Simulation summary

According to DD-PBE0 on HSE06 geometries, the Ge_Al–Zn_Al center in alpha-Al2O3 (R-3c, #167) (defect charge +1, electron spin 1/2, point symmetry ~C1) has an integrated spin density summed over all Al sites of -0.02 electrons, an integrated spin density summed over all Ge sites of 0.00 electrons, an integrated spin density summed over all O sites of 0.89 electrons and an integrated spin density summed over all Zn sites of 0.13 electrons.